1. Sr$_{4}$BiNTe (I4mm, no. 107): r2SCAN+rVV10 rms displacement at 298 K (Te, c) 0.098 Å, rms displacement at 298 K (Te, perpendicular to c) 0.112 Å
2. AgCuF$_{3}$ (P-1, no. 2): r²SCAN rms displacement at 298 K (F, a) 0.149 Å, rms displacement at 298 K (F, b) 0.141 Å, rms displacement at 298 K (F, c) 0.152 Å
3. CsBa$_{2}$Br$_{5}$ (P2$_{1}$/c, no. 14): r2SCAN+rVV10 rms displacement at 298 K (Cs, a) 0.149 Å, rms displacement at 298 K (Cs, b) 0.164 Å, rms displacement at 298 K (Cs, c) 0.179 Å, rms displacement at 298 K (Ba, a) 0.127 Å, rms displacement at 298 K (Ba, b) 0.133 Å, rms displacement at 298 K (Ba, c) 0.140 Å
4. Al2(HPO3)3 (P63/m): r²SCAN rms displacement at 298 K (O, c) 0.087 Å, rms displacement at 298 K (O, perpendicular to c) 0.109 Å
5. CaLa$_{2}$F$_{8}$ (C2/m, no. 12): r²SCAN rms displacement at 298 K (Ca, a) 0.094 Å, rms displacement at 298 K (Ca, b) 0.092 Å, rms displacement at 298 K (Ca, c) 0.081 Å, rms displacement at 298 K (La, a) 0.083 Å, rms displacement at 298 K (La, b) 0.067 Å, rms displacement at 298 K (La, c) 0.080 Å
6. Cd2Sn2AsP3 (C2): r2SCAN+rVV10 rms displacement at 298 K (Cd, a) 0.127 Å, rms displacement at 298 K (Cd, b) 0.126 Å, rms displacement at 298 K (Cd, c) 0.124 Å, rms displacement at 298 K (Sn, a) 0.097 Å, rms displacement at 298 K (Sn, b) 0.104 Å, rms displacement at 298 K (Sn, c) 0.102 Å
7. GaTeCl (Pnnm, no. 58): r2SCAN+rVV10 rms displacement at 298 K (Ga, a) 0.111 Å, rms displacement at 298 K (Ga, b) 0.129 Å, rms displacement at 298 K (Ga, c) 0.110 Å, rms displacement at 298 K (Te, a) 0.113 Å, rms displacement at 298 K (Te, b) 0.121 Å, rms displacement at 298 K (Te, c) 0.102 Å
8. Ca$_{5}$FeSi$_{6}$O$_{18}$ (P-1, no. 2): r2SCAN+U rms displacement at 298 K (Ca, a) 0.077 Å, rms displacement at 298 K (Ca, b) 0.085 Å, rms displacement at 298 K (Ca, c) 0.082 Å, rms displacement at 298 K (Fe, a) 0.073 Å, rms displacement at 298 K (Fe, b) 0.080 Å, rms displacement at 298 K (Fe, c) 0.081 Å
9. BiRuTe (P2$_{1}$/c, no. 14): r²SCAN rms displacement at 298 K (Te, a) 0.066 Å, rms displacement at 298 K (Te, b) 0.064 Å, rms displacement at 298 K (Te, c) 0.065 Å
10. Li$_{2}$PtO$_{3}$ (C2/m, no. 12): r²SCAN rms displacement at 298 K (Li, a) 0.139 Å, rms displacement at 298 K (Li, b) 0.131 Å, rms displacement at 298 K (Li, c) 0.123 Å, rms displacement at 298 K (Pt, a) 0.055 Å, rms displacement at 298 K (Pt, b) 0.054 Å, rms displacement at 298 K (Pt, c) 0.060 Å
11. Sr2AgAuO4 (C2/m): r²SCAN rms displacement at 298 K (Au, a) 0.074 Å, rms displacement at 298 K (Au, b) 0.072 Å, rms displacement at 298 K (Au, c) 0.083 Å, rms displacement at 298 K (O, a) 0.093 Å, rms displacement at 298 K (O, b) 0.091 Å, rms displacement at 298 K (O, c) 0.108 Å
12. Ca3LaRhO6 (R-3c): r²SCAN rms displacement at 298 K (Ca, c) 0.089 Å, rms displacement at 298 K (Ca, perpendicular to c) 0.092 Å, rms displacement at 298 K (La, c) 0.061 Å, rms displacement at 298 K (La, perpendicular to c) 0.096 Å, rms displacement at 298 K (Rh, c) 0.057 Å, rms displacement at 298 K (Rh, perpendicular to c) 0.066 Å
13. TaO(PO$_{4}$) (P4/n, no. 85): r²SCAN rms displacement at 298 K (Ta, c) 0.051 Å, rms displacement at 298 K (Ta, perpendicular to c) 0.055 Å, rms displacement at 298 K (P, c) 0.067 Å, rms displacement at 298 K (P, perpendicular to c) 0.058 Å, rms displacement at 298 K (O, c) 0.085 Å, rms displacement at 298 K (O, perpendicular to c) 0.092 Å
14. orthorhombic inverse perovskite Ca$_{3}$GeO (Pnma, no. 62): r²SCAN rms displacement at 298 K (Ca, a) 0.111 Å, rms displacement at 298 K (Ca, b) 0.108 Å, rms displacement at 298 K (Ca, c) 0.107 Å, rms displacement at 298 K (Ge, a) 0.096 Å, rms displacement at 298 K (Ge, b) 0.095 Å, rms displacement at 298 K (Ge, c) 0.095 Å
15. Gd2GeCl2 (P-3m1): r2SCAN+rVV10 rms displacement at 298 K (Gd, c) 0.098 Å, rms displacement at 298 K (Gd, perpendicular to c) 0.085 Å, rms displacement at 298 K (Ge, c) 0.090 Å, rms displacement at 298 K (Ge, perpendicular to c) 0.085 Å, rms displacement at 298 K (Cl, c) 0.105 Å, rms displacement at 298 K (Cl, perpendicular to c) 0.114 Å
16. HoAsS (Pnma, no. 62): r²SCAN rms displacement at 298 K (S, a) 0.076 Å, rms displacement at 298 K (S, b) 0.072 Å, rms displacement at 298 K (S, c) 0.073 Å
17. monoclinic Y$_{4}$Al$_{2}$O$_{9}$: r²SCAN rms displacement at 298 K (O, a) 0.083 Å, rms displacement at 298 K (O, b) 0.081 Å, rms displacement at 298 K (O, c) 0.092 Å
18. YRh$_{3}$B$_{2}$ (P6/mmm, no. 191): r²SCAN rms displacement at 298 K (Y, c) 0.063 Å, rms displacement at 298 K (Y, perpendicular to c) 0.096 Å, rms displacement at 298 K (Rh, c) 0.094 Å, rms displacement at 298 K (Rh, perpendicular to c) 0.062 Å, rms displacement at 298 K (B, c) 0.074 Å, rms displacement at 298 K (B, perpendicular to c) 0.093 Å
19. Ca2MnFeO5 (Pnma): r2SCAN+U rms displacement at 298 K (Fe, a) 0.075 Å, rms displacement at 298 K (Fe, b) 0.065 Å, rms displacement at 298 K (Fe, c) 0.076 Å, rms displacement at 298 K (O, a) 0.092 Å, rms displacement at 298 K (O, b) 0.088 Å, rms displacement at 298 K (O, c) 0.087 Å
20. NaBH$_{4}$ (P4$_{2}$/nmc, no. 137): r²SCAN rms displacement at 298 K (Na, c) 0.148 Å, rms displacement at 298 K (Na, perpendicular to c) 0.182 Å, rms displacement at 298 K (B, c) 0.145 Å, rms displacement at 298 K (B, perpendicular to c) 0.149 Å, rms displacement at 298 K (H, c) 0.217 Å, rms displacement at 298 K (H, perpendicular to c) 0.227 Å
21. Cu$_{2}$WTe$_{4}$ (P-42m, no. 111): r2SCAN+rVV10 rms displacement at 298 K (Cu, c) 0.146 Å, rms displacement at 298 K (Cu, perpendicular to c) 0.115 Å, rms displacement at 298 K (W, c) 0.110 Å, rms displacement at 298 K (W, perpendicular to c) 0.091 Å, rms displacement at 298 K (Te, c) 0.130 Å, rms displacement at 298 K (Te, perpendicular to c) 0.119 Å
22. Nd$_{3}$TaO$_{7}$ (C222$_{1}$, no. 20): r²SCAN rms displacement at 298 K (Nd, a) 0.078 Å, rms displacement at 298 K (Nd, b) 0.069 Å, rms displacement at 298 K (Nd, c) 0.065 Å, rms displacement at 298 K (Ta, a) 0.067 Å, rms displacement at 298 K (Ta, b) 0.056 Å, rms displacement at 298 K (Ta, c) 0.058 Å
23. Sc$_{5}$Te$_{3}$ (P6$_{3}$/mcm, no. 193): r²SCAN rms displacement at 298 K (Sc, c) 0.099 Å, rms displacement at 298 K (Sc, perpendicular to c) 0.093 Å, rms displacement at 298 K (Te, c) 0.089 Å, rms displacement at 298 K (Te, perpendicular to c) 0.083 Å
24. double perovskite La$_{2}$MgZrO$_{6}$: r²SCAN rms displacement at 298 K (Zr, a) 0.061 Å, rms displacement at 298 K (Zr, b) 0.061 Å, rms displacement at 298 K (Zr, c) 0.061 Å, rms displacement at 298 K (O, a) 0.083 Å, rms displacement at 298 K (O, b) 0.086 Å, rms displacement at 298 K (O, c) 0.085 Å